| Compound | Symmetry | System | Method | Remark | Result | lab value |
|---|---|---|---|---|---|---|
| Bi₂CaHfO₆ | R3, rhombohedral | under biaxial strain of -3.6% in the (0001) plane | MN15 | - | calculated Eg^dir 5.996 eV; strain energy 28.77 meV atom⁻¹; mean in-plane stress (negative in compression) -8.963 GPa | - |
| Sc2RhNi | P4/mmm | - | LDA | - | electronic density of states near the Fermi level (within about 0.2 eV) 0.505 states/eV per atom; average band velocity magnitude at EF 4.914 10⁵ m/s | - |
| LaLuPt2 | Amm2 | - | HISS | - | mean atomic volume 23.2 A^3/atom | - |
| F₆NiTa | Fm-3m, cubic | - | PBEsol | doubtful | mean atomic volume 16.4 A^3/atom | - |
| barium molybdate | Cmcm, orthorhombic | - | LDA | doubtful: it includes the strain energy of another functional's geometry | enthalpy of formation -2.82 eV per atom | BaMoO4 (I41/a): formation enthalpy -373.8 kcal/mol (298 K) |
| AlTiW₂ | Imm2, orthorhombic | - | EAM (force field) | doubtful: it relaxed to a cell whose proportions differ from the given one's by over 8% | highest Gamma-point phonon wavenumber of the calculated cell 332.4 cm-1 | - |
| Ba3SSe2 | P-3m1 | - | HSE06 | - | mean atomic volume 35.3 A^3/atom | - |
| Mg2Nb2O7 | C2/m | - | HSE06 | - | calculated Eg^dir 5.277 eV | - |
| AlPd₃ | Pm-3m, cubic | - | r²SCAN | - | mean atomic volume 14.5 A^3/atom | - |
| CuGa₅O₈ | F-43m, cubic | - | MACE-MPA-0 (machine-learned potential) | - | mean atomic volume 10.8 A^3/atom | - |
| N₅W₃Zr₂ | P-6m2, hexagonal | - | PBEsol | - | lowest zone-centre optic mode frequency (negative when imaginary) 74.59 cm-1; basal-plane ρe-ph at 300 K 41.26 uOhm cm; phonon-limited resistivity along the c axis at 300 K 124.1 uOhm cm; electron-phonon coupling strength λ 0.449; average distance an electron travels between collisions at 300 K 4.692 nm | - |
| Ti2NbAl9 | P-3m1 | - | LDA | - | calculated energy gap 0.00 eV | - |